r2SCAN+rVV10 gives monoclinic Ag3Sc2Te6Y [C2/m, #12] an effective mass of electrons of 0.77 m0. r2SCAN+rVV10 gives trigonal FrH3K2 [P-3m1, #164] an effective mass of electrons of 0.53 m0. r2SCAN+rVV10 predicts that monoclinic AlAsS3 [C2/m, #12] has an effective mass of electrons of 0.42 m0. r2SCAN+rVV10 gives tetragonal AgHgI4Li [I-4, #82] an effective mass of electrons of 0.44 m0. r2SCAN+rVV10 gives orthorhombic AuBr3K4 [Cmmm, #65] an effective mass of electrons of 0.66 m0. r2SCAN+rVV10 gives trigonal Bi2ClISe2 [P3m1, #156] an effective mass of electrons of 0.41 m0. r2SCAN+U+rVV10 predicts that trigonal Cl6VZr [P-31c, #163] has an effective mass of electrons of 5.40 m0. r²SCAN gives tetragonal Pt5Sn5Ta4 [I-4, #82] an effective mass of electrons of 1.00 m0. r²SCAN gives monoclinic KPS4Sn [P21/c, #14] an effective mass of electrons of 0.90 m0. r²SCAN gives tetragonal CuO2SeSr2 [P4/mmm, #123] an effective mass of electrons of 1.00 m0. r2SCAN+U gives rhombohedral NaO6Sr3U [R-3c, #167] an effective mass of electrons of 3.90 m0. r²SCAN predicts that TaO2(OH) [P1] has an effective mass of electrons of 0.87 m0. r2SCAN+rVV10 gives Nb3SBrCl6 [P3m1] an effective mass of electrons of 3.70 m0. r2SCAN+U+rVV10 predicts that cubic C3H3LiMnO6 [P213, #198] has an effective mass of electrons of 30.00 m0. r2SCAN+U+rVV10 gives KCuFe2Cl8 [P-3] an effective mass of electrons of 17.00 m0. r²SCAN gives rhombohedral Ba6Lu2Mo3O18 [R-3m, #166] an effective mass of electrons of 2.10 m0. r²SCAN gives trigonal B3BaCsO6 [P321, #150] an effective mass of electrons of 0.57 m0. r2SCAN+rVV10 predicts that tetragonal Br3Cs2ISn [I4mm, #107] has an effective mass of electrons of 0.27 m0. r2SCAN+rVV10 gives Na2YAcSe4 [P2/m] an effective mass of electrons of 0.57 m0. r²SCAN predicts that trigonal BaCaCr2O8 [P-3m1, #164] has an effective mass of electrons of 5.00 m0. HSE06 predicts that trigonal BaIr2O6 [P-31m, #162] has an effective mass of electrons of 1.50 m0. r²SCAN predicts that cubic O6PuTl2Y [Fm-3m, #225] has an effective mass of electrons of 17.00 m0. r2SCAN+rVV10 gives monoclinic C21H15ClO [Cc, #9] an effective mass of electrons of 7.40 m0. r2SCAN+rVV10 gives orthorhombic Cl4I2NbRb2 [Fmmm, #69] an effective mass of electrons of 1.50 m0. r2SCAN+rVV10 gives Sb4Se3S3 [P21/m] an effective mass of electrons of 0.45 m0. r2SCAN+rVV10 predicts that triclinic C7H9NO6S [P-1, #2] has an effective mass of electrons of 3.60 m0. r²SCAN gives monoclinic Ag2FO3V [P21/c, #14] an effective mass of electrons of 8.30 m0. r²SCAN gives trigonal AgF6NaRu [P-31c, #163] an effective mass of electrons of 13.00 m0. r2SCAN+rVV10 predicts that triclinic C11H12N2O9 [P-1, #2] has an effective mass of electrons of 15.00 m0. r²SCAN gives tetragonal F6KRb2Sc an effective mass of electrons of 0.54 m0. r²SCAN gives hexagonal IKO6Sb4 [P6/mmm, #191] an effective mass of electrons of 0.68 m0. r2SCAN+U gives monoclinic Al4B2CoO10 [P21/c, #14] an effective mass of electrons of 26.00 m0.